Simulation summary

At the r2SCAN level, the (10-10) Rh6La7 surface (space group #176) shows a surface energy per unit area of 0.9 J m-2.

According to r2SCAN, Ti2AlB2 (space group Cmmm) has a formation energy from the elements of -0.8 eV/atom.

At the band alignment (HSE06, as a correction to r2SCAN) level, the (10-10) surface of La3Ga3Al2HfO14 (space group P321) (against: SiC) shows an electron barrier height Φe from cubic SiC calculated with HSE06 of 2.90 eV, a HSE06 hole injection barrier from cubic SiC of 0.86 eV and a lower of the electron and hole barrier heights from cubic SiC calculated with HSE06 of 0.86 eV.

According to r2SCAN+rVV10, the (001) NbTlF8 surface (space group #2) has an ionisation potential from a semi-local functional of 10.41 eV and a CBM depth below vacuum (semi-local functional) of 7.04 eV.

At the r2SCAN+rVV10 level, KF·4H2O (space group #14) shows a formation energy from the elements of -1.3 eV/atom. As measured, it has a formation enthalpy of -418 kcal/mol for KF(H2O)4 (298 K).

According to HSE06, Th2LaCsO6 (space group #164) has a calculated electronic band gap of 4.1 eV.

According to r2SCAN, the (116) ZnAu3 surface (space group #139) has a surface energy per unit area of 0.9 J m-2.

At the r2SCAN level, the (011) Be2V3Si surface (space group #63) shows a surface energy per unit area of 3.1 J m-2.